- Yb2Ti2O7 in Fd-3m: r²SCAN (remark: 4f levels left out) calculated Eg^dir 3.148 eV